Simulation summary

| Crystal | Symmetry | System | Theory | Remark | E_f [eV] |
|---|---|---|---|---|---|
| CaFeIrP2 | I-4m2 | neutral Ir vacancy, 25-atom cell, from the pure elements | LAK | doubtful: it includes the strain energy of another functional's geometry | 1.36 |
| KSe | P-62m | V_Se× defect (site 1 of 2), supercell size: 36 atoms, chemical potential limit: K-rich | r2SCAN+D3(BJ)-ATM | doubtful: it includes the strain energy of another functional's geometry | -1.22 |
| BiCuBa | P63/mmc | V_Ba× defect, vs. pure elements, 24 atoms/cell | DFT (PBEsol) | - | 3.53 |
| ScAlN2 | Pm | neutral Al vacancy (site 3 of 4), 32-atom cell, from the pure elements | HSE06 hybrid DFT | doubtful: it includes the strain energy of another functional's geometry | 8.66 |
| TiHf7C6N2 | Cm | V_N× defect (site 1 of 2), vs. pure elements, 32 atoms/cell | MACE-MPA-0 (machine-learned potential) | - | 3.57 |
| Sb10Se3 | R-3m | V_Sb× defect (site 3 of 5), supercell size: 52 atoms, chemical potential limit: Sb-rich | rVV10 | - | 1.80 |
| Sn2GaTi6 | P31m | H_i× defect, vs. pure elements, 27 atoms/cell | PET-OMat-S (machine-learned potential) | - | -0.57 |
| Rh3CuAl2 | P4/mmm | neutral Cu vacancy, 24-atom cell, from the pure elements | DFT-LDA | doubtful: it includes the strain energy of another functional's geometry | 1.83 |
| TiSi7C8 | Cm | C_Si× defect (site 5 of 7), vs. pure elements, 64 atoms/cell | r2SCAN+D3(BJ)-ATM | doubtful: the cell isn't fully relaxed | 4.07 |
| GaAlTeSe | P3m1 | neutral Se-on-Ga antisite (next to 1 Al and 3 Te), 48-atom cell, from the pure elements | r2SCAN+D3(BJ) | - | 1.80 |
| Zn3AuNi4 | Pmma | Au_Zn× defect (site 2 of 3), vs. pure elements, 32 atoms/cell | HSE06 hybrid DFT | doubtful: it includes the strain energy of another functional's geometry | 0.86 |
| CsVP2S7 | C2 | neutral S-on-P antisite, 33-atom cell, from the pure elements | PET-OMat-S (machine-learned potential) | - | 2.21 |
| PtIrGe | F-43m | Pt_i× defect, vs. pure elements, 24 atoms/cell | DFT-LDA | - | 2.13 |
| Nb4AuSiC2 | P-6m2 | neutral Si vacancy, 32-atom cell, from the pure elements | DFT (PBEsol) | - | 1.80 |
| Ag2Pd2Sr7 | Imm2 | Ag_Sr× defect (next to 3 Ag), vs. pure elements, 33 atoms/cell | DFT (PBEsol) | - | 0.67 |
| Ga2Zn6Y | P4/mmm | V_Y× defect, vs. pure elements, 36 atoms/cell | DFT (PBEsol) | doubtful | 3.28 |
| TaGa2SbO8 | Cmmm | V_Ga× defect, vs. pure elements, 24 atoms/cell | DFT-LDA | doubtful: it includes the strain energy of another functional's geometry | 11.12 |
| Pd5ZrAs | P4/mmm | As_Pd× defect (12-fold site), vs. pure elements, 28 atoms/cell | r2SCAN+rVV10 | - | 1.40 |
| Co7Zr4Ge6 | Im-3m | Ge_Co× defect (6-fold site), vs. pure elements, 34 atoms/cell | MS0 | doubtful: it includes the strain energy of another functional's geometry | 3.36 |
| RhLaPF | P4/nmm | P_Rh× defect, vs. pure elements, 32 atoms/cell | DFT (PBEsol) | - | 2.34 |
| Al2Ga3InAs6 | P1 | As_i× defect, vs. pure elements, 24 atoms/cell | PET-OMat-S (machine-learned potential) | - | 2.88 |
| BiPdSe | P3m1 | Se_Pd× defect, vs. pure elements, 27 atoms/cell | rev-vdW-DF2 | doubtful: it includes the strain energy of another functional's geometry | 0.53 |
| BiSrNO5 | P1 | V_O× defect (site 5 of 6), vs. pure elements, 32 atoms/cell | WC | doubtful: it includes the strain energy of another functional's geometry | 3.73 |
| Ge7Si | Pm | V_Ge× defect (site 12 of 14), supercell size: 64 atoms, chemical potential limit: Ge-rich | DFT (PBEsol) | doubtful | 1.87 |